[DFT-LDA] YIr2P2, (100) film, about 8 Å thick (on the ordered crystal's own axes), with Pt for the outermost Ir: calculated band gap = 0.00 eV